Calculated properties

orthorhombic AlPdAu₂ (Fmmm, orthorhombic) by r2SCAN → electric field gradient V_zz at Pd 6.61 ×10²¹ V/m², Pd-site field-gradient asymmetry parameter 0.70, Pd NQCC (absolute value) 106 MHz, highest zero-field quadrupole resonance frequency of the Pd nuclei 29.3 MHz, electric field gradient V_zz at Al -1.75 ×10²¹ V/m², Al-site field-gradient asymmetry parameter 0.57
monoclinic Cu₃B₂P₃O₁₅H₃ (Cc, monoclinic) by r2SCAN → band-gap shift per unit pressure -4.1 meV/GPa, theoretical band-gap deformation potential dE_g/d ln V 0.41 eV, d(log moment)/d(log volume) 0.00, bulk modulus 99.4 GPa
orthorhombic Al₃Zn₂Zr₃ (Cmcm, orthorhombic) by r2SCAN → bulk modulus B_0 115 GPa
cubic AlPtSr (P2₁3, cubic) by r2SCAN → volume-specific absorption cross-section σ_abs/V of a small sphere in H₂O (400–700 nm) 24 μm²/μm³, volume-specific absorption cross-section σ_abs/V of a small sphere in H₂O (700–1350 nm) 8.6 μm²/μm³